Computed values

PBE run on Mn2Rh2SbBi3 (Pm, #6) finished: theoretical electronic band gap = 0.00 eV
PBE run on YSeH (P-6m2), +1.5% biaxial strain in the (0001) plane finished: lowest optical-branch frequency at the BZ center (negative for an imaginary mode) = 173.8 cm⁻¹, direction-averaged optical dielectric constant = 8.767, polarization-averaged long-wavelength refractive index = 2.961